Calculated properties

| crystal | space group | theory | result |
|---|---|---|---|
| Mn6ScP4 | P-6m2 | DFT (r2SCAN) | mean Bader atomic volume of scandium 10.4 Å³; mean Bader atomic volume of manganese 10.7 Å³; mean Bader atomic volume of phosphorus 17.1 Å³ |
| Ag3Pt | C2/m | DFT (r2SCAN) | mean Bader atomic volume of platinum 18.9 Å³; mean Bader atomic volume of silver 15.9 Å³ |
| InIr3Sc4 | P4/mmm | DFT (r2SCAN) | mean Bader atomic volume of scandium 10.2 Å³; mean Bader atomic volume of iridium 26.4 Å³; mean Bader atomic volume of indium 22.7 Å³ |
| Ba3Si2N4 | Imma | DFT (r2SCAN) | mean Bader atomic volume of barium 32.0 Å³; mean Bader atomic volume of silicon 3.3 Å³; mean Bader atomic volume of nitrogen 17.4 Å³ |
| KYSe2O6 | Pnma | DFT (r2SCAN) | mean Bader atomic volume of potassium 20.1 Å³; mean Bader atomic volume of yttrium 12.6 Å³; mean Bader atomic volume of selenium 17.1 Å³; mean Bader atomic volume of oxygen 16.7 Å³ |
| Zr5FePb3 | P63/mcm | DFT (r2SCAN) | mean Bader atomic volume of zirconium 17.3 Å³; mean Bader atomic volume of iron 19.3 Å³; mean Bader atomic volume of lead 30.7 Å³ |
| PdTi3N | Imma | DFT (r2SCAN) | mean Bader atomic volume of titanium 10.2 Å³; mean Bader atomic volume of palladium 26.2 Å³; mean Bader atomic volume of nitrogen 11.4 Å³ |
| Ir3RhLa2As4 | P-4m2 | DFT (r2SCAN) | mean Bader atomic volume of lanthanum 20.3 Å³; mean Bader atomic volume of rhodium 18.2 Å³; mean Bader atomic volume of iridium 20.7 Å³; mean Bader atomic volume of arsenic 16.6 Å³ |
| Na5AsS4Cl2 | Amm2 | r²SCAN+rVV10 | mean Bader atomic volume of sodium 9.9 Å³; mean Bader atomic volume of arsenic 14.3 Å³; mean Bader atomic volume of sulfur 36.8 Å³; mean Bader atomic volume of chlorine 36.8 Å³ |
| TaIrAu | Imm2 | DFT (r2SCAN) | mean Bader atomic volume of tantalum 12.6 Å³; mean Bader atomic volume of iridium 18.2 Å³; mean Bader atomic volume of gold 17.8 Å³ |
| PdRhMg4 | P4/mmm | DFT (r2SCAN) | mean Bader atomic volume of magnesium 7.2 Å³; mean Bader atomic volume of rhodium 38.2 Å³; mean Bader atomic volume of palladium 37.1 Å³ |
| BiPt6Sc12 | Im-3 | DFT (r2SCAN) | mean Bader atomic volume of scandium 14.7 Å³; mean Bader atomic volume of platinum 31.2 Å³; mean Bader atomic volume of bismuth 43.5 Å³ |